amorphous InGaZnO4 (cooled at 270 K/ps), O atom (of a hydroxyl; neighbours Ga at 1.91 Å (which has 4 O), In at 2.24 Å (5 O), Zn at 2.33 Å (5 O); H at 0.973 Å; 0.97 Å from the defect) at interstitial H (charge -1; as a hydroxyl; nearest metals Ga at 2.5 Å, Zn at 2.6 Å, Ga at 2.6 Å, In at 2.8 Å and Ga at 3.0 Å)
functional: HSE06 ΔSCF on r2SCAN geometries
remark: a learned potential made the glass; metals trap two of the electrons, and in HSE06 such forms are almost never as stable as charge +1; includes a lasting rearrangement of the glass; without the cell's charged background, about 0.2 eV higher per unit of positive charge
XPS chemical shift ΔEb of the O 1s level relative to its mean in the defect-free film: 1.99 eV